DFT results

| crystal | space group | system | method | remark | result |
|---|---|---|---|---|---|
| Gd₂ZrO₅(100) surface | #63 | outermost layer Gd₂ZrO₅, subsurface Gd₂ZrO₅, from the bulk band edges | r2SCAN | - | electron affinity 1.26 eV |
| BaSeF6 | R-3m | (01-12) surface, ending in F over 2 F | r2SCAN | - | displacement of surface fluorine atoms away from the middle of the slab -0.07 Å |
| Ba₂Ir₀.₇₃₃Sn₀.₂₆₇O₄ | #139 | random solid solution | r2SCAN | - | ⟨d_NN(Ir–O)⟩ 2.03 Å; ⟨d_NN(Sn–O)⟩ 2.06 Å |
| A15 Nb₃Ir(100) surface | - | outermost layer Nb₂Ir, subsurface Nb | r2SCAN | - | work function 4.38 eV |
| BaCu₂SnSeS₃(1-10) surface | #1 | outermost layer Cu, subsurface SeS, from the bulk band edges | r2SCAN+rVV10 | - | electron affinity 4.10 eV |
| WMoTe₂Se₂ | #187 | substitutional Nb on the Mo site (Nb_Mo) | r2SCAN+rVV10 with HSE06 band edges | - | (0/-) CTL above the VBM 0.25 eV; (0/-) CTL below the CBM 0.81 eV |
| La₄Au₃Ge(001) surface | #25 | outermost layer La, subsurface Ge | r2SCAN | - | work function 2.45 eV |
| Sr₇CaN₃ | #156 | - | r2SCAN+rVV10 | - | magnetisation μ_0M 0.018 T; spin polarization at the Fermi level 5 % |
| MgAg₂In | #225 | dilute Hf impurity | r2SCAN | it replaces Mg | solution energy referenced to the solute chemical potential at saturation 0.76 eV; volume change of the host lattice 2.2 Å³ per solute atom |
| Ho₅Mg₂₄(211) surface | #217 | outermost layer 2 Mg, subsurface Ho₂Mg₂ | r2SCAN | - | work function 3.39 eV |
| Er3CuSnS7 | P63 | F on S's site, site 6c at 0.12 0.26 0.59 | r2SCAN with HSE06 band edges | - | number of unpaired electrons in the +1 charge state 0.00; number of unpaired electrons in the 0 charge state 1; number of unpaired electrons in the -1 charge state 0.00 |
| SrGaGe | #194 | neutral Ga-site vacancy (V_Ga), Ga-rich chemical potentials | r2SCAN | - | defect formation energy without geometry optimisation 1.35 eV |